{"formula": "a-InGaZnO₄ cooled at a rate of 3 × 10¹² K/s", "case": "O atom (bonded to 2 In and 1 Zn; to 3 In and 1 Zn without the defect; 3.78 Å from the defect) at an O vacancy holding two H (charge +2; as one H on metal and a hydroxyl; the missing O was bonded to 2 In, 1 Ga and 1 Zn; nearest metals Ga at 1.9 Å, Zn at 2.1 Å, In at 2.3 Å, In at 2.5 Å and Zn at 3.3 Å)", "xc": "LAK on r2SCAN geometries", "remark": "such values missed their lab check; a learned potential made the glass", "¹⁷O quadrupolar coupling constant C_Q [MHz]": 4.70}